DFT results

| formula | space group | system | theory | remark | result |
|---|---|---|---|---|---|
| Ru(0001), with a quarter layer of O in hcp hollows (2×2) | - | band of the wag of CH2 bonded to C and Ru (mixed with the bend of CH bonded to two C and Pt; one mode per cell) at the reacting site after the step Pt(MeCp)Me3 → C9H15Pt* + H* (Pt(MeCp)Me3 dissociates at a C-H bond of the ring's methyl), A_cell = 1.0 nm² | r2SCAN+rVV10 | such values missed their lab check in r2SCAN+rVV10; the product may have lower forms | vibrational frequency in the harmonic approximation 1082 cm⁻¹ |
| OH-terminated α-cristobalite SiO₂(101) with 4.9 single Si-OH groups per nm² | - | band of the O-H stretch of OH bonded to Hf (2 modes per cell) at the reacting site before the step O-Hf(NEtMe)(OH)2* + H2O → O-Hf(OH)3* + HNEtMe (earlier: Hf(NEtMe)4 binds at O-H and loses NEtMe as HNEtMe, then H2O replaces the grafted group's NEtMe with OH, releasing HNEtMe (twice)), A_cell = 1.6 nm² | rev-vdW-DF2 | such values missed their lab check in r2SCAN+rVV10 | mean harmonic wavenumber weighted by IR intensity 3718 cm⁻¹ |
| hydroxylated (1̄11) face of monoclinic-phase HfO₂ with singly coordinated OH at 2.3 nm⁻² and bridging OH at 2.3 nm⁻² | - | band of the antisymmetric Hf-O stretch of OH bonded to two Hf (mixed with the Hf-F stretch of F bonded to Hf and W; one mode per cell) at the reacting site after the step O-H* + WF6 → O-WF5* + HF, A_cell = 1.3 nm² | PBEsol | such values missed their lab check in r2SCAN+rVV10; other bonds also changed, which the equation doesn't show; the product may have lower forms; less sure, as it couples to atoms that were held | vibrational frequency in the harmonic approximation 412 cm⁻¹ |
| pristine Ir(111) | - | band of the Si-H stretch of SiH bonded to Cl and two Ir (one mode per cell) at the reacting site before the step SiH2Cl* → SiH2* + Cl* (earlier: SiH2Cl2 dissociates at its bond to Cl), A_cell = 1.0 nm² | r2SCAN+rVV10 | such values missed their lab check in r2SCAN+rVV10; one H had left the Si atom beforehand, which the equation doesn't show | vibrational frequency in the harmonic approximation 2221 cm⁻¹; anharmonic vibrational frequency in the Morse approximation 2141 cm⁻¹; harmonic wavenumber ν̃ of the deuterated analogue (D instead of H) 1599 cm⁻¹ |
| cubic boron nitride | - | complex formed by H in an interstitial position and a Si-for-B substitution, charge 0, C3v symmetry, local vibrational mode: the highest of 2, mainly a stretch of Si-H | PBEsol at r2SCAN's lattice | - | vibrational frequency in the harmonic approximation 2587 cm⁻¹ |
| 4H-carborundum | P6₃mc | complex formed by an O-for-C substitution and C on the Si site, 4H polytype, charge +1, Cs symmetry, local vibrational mode: the highest of 3, mostly of atoms other than the defect's C and O, in a phonon gap | RPBE at r2SCAN's lattice | its lab check passed, but had no case like this | vibrational frequency in the harmonic approximation 711 cm⁻¹ |
| diamond-cubic germanium | - | complex formed by Si at a substitutional site and As at a substitutional site, at the measured lattice, charge +1, C3v symmetry, local vibrational mode: the highest of 2, 2-fold degenerate | RPBE | - | vibrational wavenumber in the harmonic approximation using a cell with 64 sites and a single k point 389 cm⁻¹ |
| otherwise H-passivated (110) surface of Si | - | band of the bend of SiH bonded to three Si (2 modes per cell) at the reacting site after the step Cl* + H* → HCl(g) (at two top atoms that face each other across a trough (Ge-Cl and Ge-H)), A_cell = 1.3 nm² | PBEsol | the product may have lower forms | mean harmonic wavenumber weighted by IR intensity 579 cm⁻¹ |